Computed values

Crystal  Symmetry  System  Theory  Result  experiment
LiVO2  P63/mmc  on the lattice of LiNbO2  HSE06 hybrid DFT  calculated band gap 0.75 eV  -
RbNaCdF₆  #149  -  SCAN+rVV10  density of states within about 0.2 eV of the Fermi level 1.208 states/eV per atom  -
iridium  -  -0.8% uniaxial strain along [110]  r2SCAN meta-GGA  electron-phonon coupling constant λ 0.422; electrons' mean free path at 300 K 8.765 nm  unstrained Ir (Fm-3m): electron–phonon coupling constant 0.33 (by McMillan's formula, from Tc and Debye temperature with mu* = 0.13)
NbAgCo₃Ni  #160  +1.5% biaxial strain in the (0001) plane, other dimensions held  MS0  density of states within about 0.2 eV of the Fermi level 0.596 states/eV per atom; spin polarisation near the Fermi level -0.94 %; largest spin moment on one atom 1.446 μB  -
InAl₃P₂Sb₂  #160  +1.5% biaxial strain in the (0001) plane  r2SCAN meta-GGA  volume 26.7 Å³ per atom  -
LiH₂I  #59  -  HSE06+D3  calculated band gap 5.29 eV  -
InScGe₂O₇  #5  -  r2SCAN meta-GGA  calculated smallest direct gap 3.654 eV  -
phi-AgIn2  I4/mcm  -  HSE06 hybrid DFT  density of states within about 0.2 eV of the Fermi level 0.319 states/eV per atom  -